First-principles data

rev-vdW-DF2 run on Si(CH3)(OH)(ads) → SiCH3(ads) + OH(ads) on W(110) finished: Si-O distance in the transition state (breaking bond) = 2.31 Å, magnitude of the transition state's imaginary frequency (rigid slab) = 171 cm-1, net Bader charge on the adsorbate in the transition state = -0.50 e, zero-point correction to the forward barrier = -0.03 eV